Simulation summary

Formula & Space group & Functional & Remark & Result \\
\hline
orthorhombic YMoO$_{3}$ & Pnma & Boltzmann equation in the hybrid HSE06 & without scattering by spins & max-to-min anisotropy ratio of the phonon thermal conductivity at 300 K from HSE06 BTE calculations 1.50; κ$_{L}$ along the lowest-κ$_{L}$ direction (HSE06, 300 K) 2.08 W/m-K; average lattice thermal conductivity at 300 K from the Boltzmann transport equation (HSE06) 2.46 W/m-K \\
Sc2N & I41/amd & r2SCAN & - & ratio of the second-largest to the largest principal plasma energy 0.87; solar absorptance of a flat surface 61 %; visible light transmittance of a film 10 nm thick 45 %; −ε′/ε″ (633 nm) 0.00; R(633 nm) 33 %; difference in %R between polarizations (λ = 633 nm) 7 points \\